Relaxed structures from a DFT study of In on Ga's site at the perfect screw dislocation in GaP (F-43m)

They can include metastable forms and reference structures, such as a clean host or a free molecule. Learned potentials proposed many of the starting structures, and made any amorphous part.

The defect in the dipole's cell (Ga287InP288, charge -2), relaxed in r2SCAN:
576
Lattice="20.4179 -18.8984 1.9269 19.8643 18.8984 -1.9277 0 0 15.4207" pbc="T T T"
Ga 28.945 9.831 -0.928
Ga 13.308 6.631 -0.655
P 13.312 8.988 -0.731
P 26.704 9.096 -0.723
Ga 15.537 9.788 -0.576
Ga 24.451 13.037 -0.57
P 17.799 5.883 -0.486
P 24.488 5.936 -0.539
Ga 20.023 6.691 -0.469
P 20.012 9.053 -0.509
Ga 22.237 9.861 -0.545
P 15.538 12.145 -0.542
P 22.228 12.225 -0.485
Ga 17.755 12.957 -0.452
Ga 17.828 3.525 -0.347
P 17.74 15.315 -0.308
Ga 19.945 16.137 -0.277
Ga 39.137 0.381 0.033
P 19.869 18.492 -0.019
Ga 32.455 0.272 0.082
Ga 5.562 0.463 0.101
Ga 13.573 -2.845 0.365
Ga 26.89 -2.692 0.388
P 5.474 2.809 0.371
Ga 34.576 3.47 0.447
Ga 28.894 0.463 0.496
P 32.376 2.643 0.647
Ga 7.698 3.562 0.605
Ga 11.347 -6.056 0.746
P 11.392 -3.736 0.662
P 7.701 5.931 0.703
P 29.233 -6.659 0.778
Ga 30.08 6.675 0.88
P 9.943 9.044 0.93
Ga 9.934 6.681 1.017
P 30.081 9.046 0.953
P 9.088 -6.702 1.079
Ga 31.47 -5.908 1.116
P 31.49 -3.554 1.082
P 27.819 6.018 1.181
Ga 12.186 9.787 1.155
Ga 25.59 9.888 1.24
P 12.237 2.678 1.289
Ga 27.836 3.683 1.254
P 14.443 5.849 1.313
P 25.59 12.256 1.311
Ga 16.669 6.652 1.418
Ga 23.37 6.722 1.393
P 16.663 9.011 1.367
P 23.361 9.087 1.368
Ga 18.886 9.82 1.419
Ga 14.417 12.927 1.378
P 4.556 -3.497 1.523
Ga 33.69 -2.816 1.525
Ga 6.767 -2.662 1.454
P 10.301 -0.552 1.501
P 25.63 2.797 1.53
Ga 14.456 3.49 1.461
P 21.143 5.915 1.467
P 18.878 12.18 1.468
Ga 21.096 12.992 1.466
P 18.948 2.737 1.616
Ga 21.166 3.552 1.6
P 21.067 15.351 1.62
Ga 12.439 0.354 1.841
Ga 25.584 0.418 1.823
P 16.816 -0.438 1.94
P 23.395 -0.38 1.906
Ga 2.193 0.422 1.932
Ga 19.023 0.383 1.884
P 33.612 -0.472 1.97
P 6.686 -0.323 2.007
Ga 35.814 0.35 1.988
P 19.219 -16.16 2.213
Ga 21.43 -15.341 2.223
P 21.329 -3.549 2.188
Ga 16.883 -2.795 2.18
Ga 23.546 -2.727 2.215
P 19.144 -6.718 2.344
Ga 21.367 -5.907 2.341
P 14.669 -3.607 2.312
P 35.742 2.707 2.319
Ga 4.358 3.589 2.311
P 21.412 -12.981 2.353
Ga 16.932 -12.252 2.406
Ga 23.633 -12.174 2.42
P 23.63 -9.814 2.444
Ga 19.154 -9.08 2.396
Ga 14.68 -5.968 2.443
P 27.997 -3.497 2.432
P 14.712 -13.054 2.51
P 16.931 -9.886 2.451
P 25.85 -6.649 2.487
Ga 10.195 -2.801 2.499
Ga 25.855 -9.004 2.566
Ga 28.087 -5.857 2.639
P 8.823 2.886 2.618
Ga 12.454 -9.113 2.661
P 12.458 -6.754 2.671
Ga 31.225 3.51 2.663
P 31.218 5.883 2.752
Ga 8.743 0.566 2.895
Ga 28.95 9.854 2.928
Ga 28.803 0.647 2.997
P 11.081 5.869 3.011
P 32.612 -6.761 3.061
Ga 7.964 -5.862 3.065
Ga 11.077 3.5 3.113
Ga 26.702 6.76 3.147
P 13.312 8.995 3.125
P 26.705 9.118 3.145
P 7.987 -3.483 3.223
In 30.334 -2.714 3.159
P 28.951 2.97 3.175
Ga 13.315 6.637 3.201
P 24.482 5.95 3.318
P 20.01 9.046 3.346
Ga 15.539 9.788 3.28
Ga 22.234 9.856 3.311
P 15.538 12.146 3.315
Ga 24.449 13.028 3.28
P 34.831 -3.618 3.441
P 15.589 2.698 3.45
Ga 24.502 3.585 3.438
P 17.792 5.872 3.369
Ga 20.017 6.684 3.386
P 22.227 12.218 3.369
Ga 17.756 12.957 3.405
Ga 3.41 -2.722 3.509
P 22.281 2.777 3.548
Ga 17.814 3.511 3.51
Ga 37.037 -2.798 3.565
P 17.736 15.316 3.552
Ga 19.942 16.139 3.582
P 3.267 -0.376 3.84
P 20.128 -0.41 3.835
P 36.998 -0.442 3.845
P 26.766 -0.315 3.78
Ga 15.627 0.353 3.811
Ga 22.316 0.419 3.805
P 13.379 -0.46 3.916
Ga 5.445 0.429 3.92
Ga 39.187 0.383 3.875
P 19.867 18.493 3.861
Ga 32.6 0.375 3.983
P 22.563 -16.122 4.127
P 18.001 -3.585 4.121
Ga 20.212 -2.765 4.087
Ga 18.09 -15.383 4.177
P 24.67 -3.499 4.212
Ga 13.523 -2.81 4.219
P 5.485 2.799 4.228
P 18.068 -13.018 4.312
Ga 20.288 -12.208 4.29
P 20.281 -9.846 4.326
P 22.495 -6.675 4.295
Ga 18.027 -5.944 4.266
Ga 26.884 -2.658 4.263
Ga 34.608 3.502 4.306
P 24.759 -12.951 4.353
Ga 15.812 -9.11 4.395
Ga 22.506 -9.036 4.356
P 15.808 -6.75 4.357
Ga 24.723 -5.86 4.375
P 30.424 -0.408 4.354
Ga 13.588 -12.266 4.478
Ga 26.985 -12.16 4.519
P 13.59 -9.906 4.542
P 26.987 -9.804 4.517
P 11.277 -3.508 4.498
P 32.396 2.706 4.492
Ga 7.688 3.675 4.5
P 29.236 -6.685 4.635
Ga 11.299 -5.905 4.595
P 7.683 6.003 4.572
Ga 29.227 -9.045 4.73
Ga 30.07 6.679 4.737
P 9.945 9.045 4.788
P 30.077 9.047 4.806
P 9.08 -6.673 4.94
Ga 9.937 6.687 4.87
Ga 31.508 -6.05 4.988
P 27.819 5.985 5.049
Ga 12.194 9.761 5.033
P 31.604 -3.74 5.116
Ga 27.819 3.628 5.149
Ga 25.578 9.897 5.101
P 12.224 2.63 5.176
P 14.435 5.833 5.173
P 16.662 9.006 5.223
P 23.356 9.086 5.226
P 25.574 12.254 5.174
Ga 14.418 12.918 5.241
Ga 6.786 -2.697 5.284
Ga 14.448 3.466 5.329
P 21.138 5.916 5.324
Ga 16.664 6.643 5.275
Ga 23.362 6.722 5.253
Ga 18.887 9.817 5.275
P 18.882 12.179 5.324
Ga 21.102 12.994 5.322
P 4.564 -3.511 5.372
Ga 33.759 -2.846 5.407
P 25.605 2.813 5.379
Ga 8.714 0.525 5.514
P 18.945 2.738 5.47
Ga 21.163 3.556 5.457
P 21.077 15.356 5.473
P 16.81 -0.445 5.739
Ga 19.006 0.381 5.715
Ga 25.633 0.453 5.654
P 33.776 -0.493 5.775
P 6.577 -0.37 5.796
P 23.427 -0.366 5.756
Ga 2.201 0.421 5.824
Ga 35.927 0.355 5.822
Ga 12.351 0.319 5.913
Ga 16.874 -2.799 6.024
P 19.231 -16.159 6.069
Ga 21.439 -15.343 6.077
P 14.662 -3.614 6.136
P 21.327 -3.543 6.052
Ga 23.539 -2.716 6.085
P 21.418 -12.982 6.208
P 19.146 -6.713 6.205
Ga 21.368 -5.902 6.202
P 35.758 2.701 6.169
Ga 4.356 3.587 6.152
Ga 16.942 -12.24 6.264
Ga 23.639 -12.173 6.276
P 16.935 -9.877 6.311
P 23.633 -9.814 6.298
Ga 19.158 -9.074 6.255
P 25.856 -6.658 6.338
Ga 14.678 -5.974 6.285
P 28.095 -3.511 6.298
P 14.721 -13.033 6.373
Ga 25.863 -9.018 6.417
P 8.819 2.764 6.409
Ga 12.451 -9.113 6.485
P 12.45 -6.752 6.468
Ga 28.094 -5.871 6.497
Ga 31.18 3.495 6.531
Ga 10.195 -2.894 6.568
P 30.421 -0.549 6.619
P 31.202 5.871 6.605
Ga 28.944 9.84 6.787
Ga 7.944 -5.873 6.934
Ga 30.353 -2.896 6.862
P 10.288 -0.569 6.91
Ga 11.038 3.503 6.944
P 11.066 5.867 6.864
P 32.622 -6.799 6.956
P 28.938 2.811 7.015
Ga 26.693 6.769 6.992
P 13.315 8.976 6.992
P 26.699 9.119 6.998
P 7.948 -3.51 7.11
Ga 13.31 6.622 7.061
Ga 15.539 9.782 7.137
Ga 24.452 13.036 7.145
P 17.8 5.882 7.228
P 24.478 5.949 7.175
Ga 20.023 6.691 7.246
P 20.013 9.052 7.205
Ga 22.237 9.862 7.17
P 15.54 12.138 7.175
P 22.229 12.224 7.229
P 34.851 -3.627 7.332
P 15.615 2.704 7.313
Ga 24.5 3.584 7.311
Ga 17.757 12.953 7.261
Ga 37.046 -2.802 7.436
Ga 3.424 -2.716 7.361
P 22.277 2.777 7.405
Ga 17.828 3.525 7.369
P 17.746 15.31 7.413
Ga 19.948 16.135 7.437
P 26.663 -0.39 7.617
Ga 32.486 0.297 7.633
Ga 22.305 0.418 7.647
P 36.975 -0.45 7.735
P 3.352 -0.366 7.708
P 20.099 -0.406 7.687
Ga 15.79 0.362 7.666
Ga 39.159 0.381 7.749
P 19.869 18.489 7.702
P 13.638 -0.487 7.755
Ga 5.565 0.461 7.814
Ga 20.2 -2.761 7.946
Ga 28.773 0.58 7.863
P 22.56 -16.121 7.99
Ga 18.099 -15.377 8.033
P 17.985 -3.579 7.978
Ga 20.291 -12.209 8.144
P 22.495 -6.682 8.149
Ga 18.017 -5.939 8.123
P 24.687 -3.519 8.053
Ga 13.574 -2.843 8.077
Ga 26.918 -2.713 8.129
P 5.475 2.808 8.084
Ga 34.572 3.456 8.15
P 18.073 -13.017 8.167
P 24.76 -12.952 8.213
P 20.283 -9.848 8.18
Ga 22.507 -9.04 8.212
P 15.794 -6.743 8.214
Ga 24.722 -5.874 8.228
Ga 13.573 -12.258 8.338
Ga 15.801 -9.107 8.253
P 32.351 2.628 8.316
Ga 7.699 3.561 8.316
Ga 26.98 -12.145 8.404
P 13.57 -9.885 8.397
P 26.985 -9.793 8.386
P 11.392 -3.734 8.374
P 7.701 5.93 8.415
P 29.227 -6.688 8.491
Ga 11.348 -6.053 8.459
Ga 29.229 -9.046 8.59
Ga 30.078 6.677 8.599
P 9.94 9.043 8.646
Ga 9.934 6.68 8.73
P 30.081 9.046 8.666
P 9.088 -6.696 8.791
Ga 31.468 -5.957 8.813
P 31.472 -3.609 8.846
P 27.821 6.01 8.886
Ga 12.182 9.793 8.87
P 12.237 2.679 9.002
Ga 27.842 3.675 8.967
P 14.443 5.849 9.031
Ga 25.59 9.888 8.966
P 25.59 12.256 9.03
Ga 16.668 6.653 9.132
Ga 23.369 6.724 9.113
P 16.663 9.012 9.082
P 23.361 9.088 9.084
Ga 18.885 9.82 9.133
Ga 14.404 12.936 9.083
P 4.558 -3.498 9.237
Ga 33.677 -2.816 9.228
Ga 6.768 -2.662 9.167
P 10.301 -0.551 9.212
P 25.632 2.792 9.223
Ga 14.455 3.49 9.177
P 21.144 5.916 9.183
P 18.877 12.18 9.183
Ga 21.095 12.992 9.18
P 18.951 2.738 9.332
Ga 21.169 3.553 9.321
P 21.068 15.35 9.335
Ga 25.585 0.412 9.525
P 33.536 -0.481 9.602
P 23.394 -0.382 9.607
Ga 2.192 0.421 9.649
Ga 12.439 0.355 9.554
Ga 19.024 0.384 9.611
P 16.817 -0.438 9.659
P 6.687 -0.323 9.721
Ga 35.76 0.332 9.66
P 19.223 -16.161 9.931
Ga 21.434 -15.34 9.937
P 21.335 -3.549 9.899
Ga 16.88 -2.795 9.896
Ga 23.557 -2.728 9.933
P 14.668 -3.608 10.024
P 35.714 2.687 10.029
Ga 4.358 3.589 10.023
P 21.413 -12.98 10.066
Ga 16.928 -12.259 10.116
Ga 23.634 -12.173 10.132
Ga 19.152 -9.082 10.107
P 19.144 -6.72 10.055
Ga 21.367 -5.906 10.054
P 28.117 -3.5 10.148
P 14.703 -13.066 10.217
P 16.928 -9.892 10.162
P 23.633 -9.812 10.155
P 25.859 -6.647 10.195
Ga 14.68 -5.968 10.156
Ga 10.195 -2.8 10.211
Ga 25.858 -9 10.277
Ga 28.926 0.556 10.344
P 8.824 2.888 10.33
Ga 12.455 -9.114 10.375
P 12.458 -6.755 10.383
Ga 28.099 -5.852 10.353
Ga 31.21 3.479 10.384
P 31.218 5.857 10.457
Ga 8.744 0.567 10.607
Ga 28.951 9.845 10.645
Ga 30.365 -2.753 10.705
P 11.08 5.873 10.724
P 32.6 -6.754 10.779
Ga 7.964 -5.862 10.78
P 28.967 2.858 10.833
Ga 11.077 3.503 10.825
P 13.306 9.008 10.84
P 7.988 -3.483 10.936
Ga 13.311 6.648 10.914
Ga 26.719 6.726 10.872
P 26.712 9.094 10.862
P 24.49 5.94 11.031
Ga 15.534 9.799 10.99
Ga 22.233 9.856 11.026
P 15.528 12.157 11.024
Ga 24.448 13.029 10.995
Ga 24.523 3.574 11.149
P 17.792 5.873 11.082
Ga 20.017 6.685 11.1
P 20.009 9.047 11.059
P 22.226 12.218 11.082
Ga 17.747 12.964 11.115
P 34.813 -3.61 11.151
Ga 3.41 -2.722 11.222
P 15.59 2.698 11.163
Ga 17.815 3.512 11.225
Ga 37.018 -2.796 11.273
P 22.298 2.771 11.261
P 17.727 15.323 11.259
Ga 19.933 16.141 11.291
P 26.854 -0.303 11.402
P 36.947 -0.443 11.54
Ga 15.626 0.353 11.527
Ga 22.355 0.413 11.529
P 30.31 -0.681 11.638
P 13.378 -0.46 11.629
P 3.266 -0.377 11.555
P 20.153 -0.408 11.553
Ga 5.444 0.43 11.633
Ga 39.147 0.379 11.579
P 19.845 18.496 11.564
Ga 32.419 0.248 11.663
P 22.562 -16.123 11.842
P 18.004 -3.586 11.832
Ga 20.217 -2.765 11.797
Ga 18.067 -15.394 11.887
P 24.722 -3.487 11.905
Ga 13.522 -2.811 11.932
Ga 26.962 -2.635 11.949
P 5.486 2.801 11.939
P 18.058 -13.027 12.023
Ga 20.28 -12.212 12.002
P 20.28 -9.848 12.037
P 22.504 -6.671 12.003
Ga 18.027 -5.945 11.977
Ga 34.547 3.45 12.023
P 24.76 -12.95 12.065
Ga 15.809 -9.117 12.106
Ga 22.507 -9.033 12.067
P 15.808 -6.755 12.068
Ga 24.734 -5.848 12.081
Ga 13.582 -12.281 12.192
Ga 26.985 -12.156 12.231
P 26.988 -9.799 12.228
P 11.276 -3.511 12.21
P 32.338 2.62 12.206
Ga 7.689 3.679 12.211
P 13.588 -9.918 12.253
P 29.235 -6.676 12.348
Ga 11.298 -5.908 12.308
P 7.685 6.008 12.282
Ga 29.225 -9.032 12.444
Ga 30.078 6.649 12.454
P 30.079 9.025 12.516
P 9.943 9.058 12.499
Ga 9.938 6.697 12.581
P 9.08 -6.679 12.653
Ga 31.489 -5.968 12.688
P 31.5 -3.651 12.685
Ga 12.184 9.801 12.739
P 27.848 5.898 12.756
Ga 25.581 9.887 12.81
P 12.224 2.631 12.886
Ga 27.877 3.506 12.881
P 14.434 5.837 12.882
P 16.659 9.011 12.931
P 23.358 9.08 12.936
P 25.575 12.247 12.884
Ga 6.786 -2.696 12.995
Ga 14.447 3.469 13.039
P 21.142 5.913 13.034
Ga 16.662 6.648 12.984
Ga 23.368 6.714 12.964
Ga 18.884 9.822 12.985
P 18.878 12.183 13.031
Ga 14.408 12.938 12.951
Ga 21.098 12.998 13.03
P 4.564 -3.51 13.085
Ga 33.683 -2.822 13.09
P 25.631 2.796 13.089
Ga 8.714 0.526 13.225
P 18.952 2.736 13.179
Ga 21.172 3.552 13.165
P 21.074 15.359 13.18
Ga 25.764 0.444 13.342
P 16.817 -0.446 13.449
Ga 19.016 0.38 13.426
P 33.682 -0.488 13.502
P 6.578 -0.37 13.507
P 23.516 -0.365 13.466
Ga 35.844 0.33 13.52
Ga 2.185 0.422 13.531
Ga 12.348 0.319 13.623
Ga 16.876 -2.8 13.733
P 19.215 -16.163 13.778
Ga 21.428 -15.345 13.786
P 14.664 -3.617 13.846
P 21.342 -3.542 13.753
Ga 23.563 -2.717 13.772
P 21.415 -12.983 13.918
P 19.147 -6.717 13.914
Ga 21.372 -5.902 13.908
P 35.734 2.687 13.881
Ga 4.354 3.589 13.861
Ga 16.922 -12.26 13.976
Ga 23.637 -12.17 13.986
P 16.928 -9.891 14.022
P 23.636 -9.809 14.008
Ga 19.152 -9.08 13.965
P 25.868 -6.641 14.046
Ga 14.677 -5.978 13.995
P 28.117 -3.458 14.007
P 14.7 -13.069 14.085
Ga 25.867 -9.003 14.126
P 8.82 2.766 14.119
Ga 12.449 -9.124 14.196
P 12.45 -6.76 14.178
Ga 28.104 -5.82 14.199
Ga 10.194 -2.895 14.278
Ga 31.168 3.434 14.267
P 31.202 5.833 14.322
Ga 30.374 -2.713 14.512
Ga 7.944 -5.876 14.644
P 10.286 -0.57 14.62
P 30.493 -0.406 14.577
P 11.066 5.871 14.572
P 32.604 -6.75 14.66
Ga 11.039 3.505 14.653
Ga 26.711 6.737 14.684
P 7.947 -3.512 14.821
P 28.952 2.714 14.82
P 34.826 -3.608 15.016
P 15.616 2.703 15.019
Ga 24.514 3.569 15.019
Ga 37.024 -2.794 15.138
Ga 3.42 -2.713 15.069
P 22.287 2.771 15.112
Ga 22.342 0.411 15.341
P 3.347 -0.364 15.411
P 20.124 -0.405 15.39
P 26.748 -0.362 15.394
P 36.945 -0.442 15.436
Ga 15.788 0.361 15.371
P 13.637 -0.488 15.462
Ga 20.208 -2.761 15.646
P 22.556 -16.12 15.697
Ga 18.075 -15.387 15.741
P 17.991 -3.579 15.684
Ga 18.018 -5.941 15.83
P 24.674 -3.518 15.756
P 18.065 -13.024 15.876
P 24.761 -12.949 15.922
Ga 20.284 -12.213 15.853
P 20.281 -9.851 15.89
Ga 22.505 -9.041 15.92
P 15.795 -6.747 15.923
P 22.496 -6.683 15.858
Ga 24.722 -5.872 15.931
Ga 13.563 -12.274 16.049
Ga 15.797 -9.113 15.962
Ga 26.981 -12.138 16.113
P 13.567 -9.897 16.108
P 26.988 -9.784 16.096
Ga 29.23 -9.024 16.299
